PBEsol gives the band of the Si-H stretch of SiH3 bonded to Ge (2 modes per cell) at the reacting site after the step SiH4(g) → SiH3* + H* (at two bonded surface atoms (bare Ge and bare Ge)) on Si(110) with adsorbed H covering the rest of the surface (1.3 nm² cell) (remark: the product may have lower forms) an avg. bond length (stretching bonds) of 1.501 Å.

detailed balance with unit sticking on rev-vdW-DF2 predicts that CH3CHNCH3 adsorbed on Si-terminated MnP-type RhSi(011) (axes b < a < c) (remark: this method missed its lab check on binding energies) has a log10(k_des/s⁻¹) at 200 °C of 1.2, a log10(k_des/s⁻¹) at 300 °C of 3.9 and a log10(k_des/s⁻¹) at 400 °C of 5.8.

rev-vdW-DF2 gives the reaction MoO2I2(g) + 1/2 chd(g) → Mo(s) + 1/3 C6H6(g) + CO2(g) + 2 HI(g) (chd: 1,3-cyclohexadiene) (remark: this method missed its lab check, putting depositions too far uphill) a reaction energy without zero-point or thermal corrections of 1.40 eV, a Gibbs reaction energy at 200 °C, all gases at 1 bar each of 0.11 eV, a Gibbs reaction energy at 300 °C, all gases at 1 bar each of -0.12 eV and a Gibbs reaction energy at 400 °C, all gases at 1 bar each of -0.34 eV.

r²SCAN+rVV10 gives the reaction 1/2 H2(g) → H(surface) on initially bare NiSi(010), in the setting Pnma, whose b is the shortest axis, after adsorbing 28.3 H per nm² (1.13 nm² cell) (remark: not checked against measurements; a rebuilt layer, which a real surface needn't reach; the starting surface has a lower form) an average reaction energy from zero to this coverage of -0.15 eV and an average ΔE of reaction over the coverage range from 21.3 per nm² to the present coverage of 0.12 eV.

optB88-vdW//rev-vdW-DF2 predicts that HMe-amd adsorbed on Cu(111) (HMe-amd: N,N'-dimethylacetamidine) (remark: the same calculation in rev-vdW-DF2 missed its lab check) has a binding energy to the surface (negative if bound) of -1.09 eV and a formation energy w.r.t. CH4(g) + NH3(g) + H2(g) of 3.40 eV.

PBEsol gives yttrium-doped wurtzite GaN (41.7% of cation sites) (stress-free, one quasi-random Ga28Y20N48 cell) (remark: not checked against measurements) a static k value perpendicular to the c-axis at fixed strain of 12.70 and an ε33^S (static) of 16.04.

r²SCAN + Landauer transport gives the hcp Ru Σ7 (21-30)[0001] symmetric tilt GB with Cl at the boundary (substituting for Ru, 1.64 solute atoms per nm²) (remark: this method missed its lab check on pure metals' clean boundaries) an increase in resistance-area product over the clean boundary of 0.181 fΩ m², an AR of 0.757 fΩ m², a mean electron reflection probability of 52.6 % and a specific Landauer conductance (per unit area) of 0.6951 ×10¹⁵ S/m².

RPBE gives a single Rh adatom at a B step (with a triangular microfacet), with Ru in every second site of its edge, of Rh(111) (remark: the same calculation in r2SCAN+rVV10 missed its lab check on metal adatoms; the added element's arrangement is assumed) an E_ads at the step foot (vs. free atom, negative = bound) of -4.606 eV.